ordered Cd₀.₅Zn₀.₅Te (space group P3m1) by PBEsol -> computed band-gap energy 0.7 eV